{"compound": "α-Al2O3", "space_group": "R-3c", "system": "Ru_{Al} defect, overall spin moment 1 μB when the defect charge is -2, 2 μB when it is -3, metastable arrangement when it is -2", "method": "DD-r²SCAN", "remark": "one charge is never the lowest (negative U); such values missed their lab check", "emission width at 0 K (hole capture at charge -3) [eV]": 0.63}
{"compound": "Σ59 (553)[1-10] symmetric tilt grain boundary in bcc W", "method": "RPBE", "remark": "the same calculation in r2SCAN missed its lab check", "grain boundary energy [J/m²]": 2.549}